First-principles data

* Li1 Na3 Nb4 O12 (#5), (001) plane strained biaxially by -0.75%: PET-MAD-S 1.6 (machine-learned potential) strain-induced change in total energy 1.196 meV per atom, avg. in-plane stress (+ = tension) -1.909 GPa